Computed values

a Si vacancy near the interface of Si3N4 on Si(001), 9.3 Å into the Si from interface 1, at a site bonded to 4 Si | DFT-r2SCAN (remark: one site in one model; shallow levels aren't counted; a nearby site is lower; a lower state of another sort isn't counted; the defect moves or rebonds away from this site) | thermodynamically stable charge state with the Fermi level at the Si valence band maximum 1 e | thermodynamically stable charge state for E_F at the Si CBM -1 e
silicon vacancy close to the Si(001)/HfO2 interface, 3.0 Å into the Si from interface 2, the lower (001) face of Si against HfO2, at a site bonded to 4 Si | HISS (remark: one site in one model; shallow levels aren't counted; a nearby site is lower; a lower state of another sort isn't counted; a broken-symmetry spin state) | thermodynamically stable charge state with the Fermi level at the Si valence band maximum 2 e | thermodynamically stable charge state for E_F at the Si CBM -1 e